DFT (r2SCAN) run on cubic Ir (iridium) (No. 225), freestanding 0.68-nm-thick (110)-oriented thin film, 5 atomic layers, with 9.5 F atoms/nm² adsorbed in an ordered layer on the top face (remark: magnetic here, unlike the bulk, perhaps spuriously; functionals differ widely on its moments) finished: density of states at the Fermi level (per atom of the conductor) = 0.998 states/(eV atom)